Calculated properties

We ran r2SCAN ΔSCF on r2SCAN+rVV10 geometries on a surface O atom (bonded to H and Si, and to Al of the adsorbate; 0.1 Å below the adsorbate-free surface's top heavy atom) beside the adsorbed product of the step O-AlMe2* + NH3 → O-AlMe(NH2)* + CH4 (earlier: AlMe3 monomer binds at O-H and loses Me as CH4) on α-cristobalite SiO₂(101) slab with single (Q3) silanols at a coverage of 4.9 nm⁻² (adsorbed at a surface density of 0.61 × 10¹⁴ per cm²) (remark: its lab check passed, but had no case like this; the product may have lower forms) and found that its BE(O 1s) relative to E_vac of the surface prior to adsorption (single-line experimental calibration) is 540.09 eV, its ΔE_B(O 1s) relative to the substrate line is 2.12 eV, its initial-state component of the O 1s binding energy shift with respect to the substrate line is 1.78 eV and its final-state term of ΔE_B(O 1s) relative to the substrate peak is 0.34 eV.